DFT results

Zr3CdC (space group Cmcm)
functional: r2SCAN+rVV10
share of sunlight that a flat surface absorbs: 49 %
plasmonic quality −ε1/ε2 at 633 nm: 0.07
reflectance at 633 nm: 54 %

YNiSi2 (space group Cmcm)
functional: r2SCAN meta-GGA
share of sunlight that a flat surface absorbs: 46 %
plasmonic quality −ε1/ε2 at 633 nm: 0.00
reflectance at 633 nm: 48 %
transmittance of daylight through a film 10 nm thick: 26 %
contrast of the reflectance between polarisations at 633 nm: 6 points
mean ε2 of the transitions between bands from 800 to 2500 nm: 19.8